Formula	Symmetry	System	Method	Remark	Result
iridium monosilicide (IrSi)	Pnma, #62	Cr impurity, rich limits set by the pure elements or spontaneous vacancies, ignoring other compounds	RPBE on r2SCAN geometries	not checked against measurements	equilibrium activation energy of diffusion as an interstitial, from its most stable site (Ir-rich) 2.56 eV; equilibrium activation energy of diffusion as an interstitial, from its most stable site (Si-rich) 3.88 eV
Ni2Si	Pnma	dissolved Cu, rich limits set by the pure elements or spontaneous vacancies, ignoring other compounds	r²SCAN	not checked against measurements	equilibrium activation energy of diffusion as an interstitial, from its most stable site (Ni-rich) 4.35 eV; equilibrium activation energy of diffusion as an interstitial, from its most stable site (Si-rich) 4.20 eV